According to r2SCAN+rVV10, Bi4ScYLa2 (P2/m) has a formation energy from the elements of -1.13 eV/atom.
According to r2SCAN meta-GGA, VCuLiO4 (Imma) has a formation energy from the elements of -2.03 eV/atom.
At the r2SCAN meta-GGA level, MgCa4S5 (Immm) shows a formation energy from the elements of -2.28 eV/atom.
At the r2SCAN meta-GGA level, ZnCuPt3 (C2/c) shows a formation energy from the elements of -0.31 eV/atom.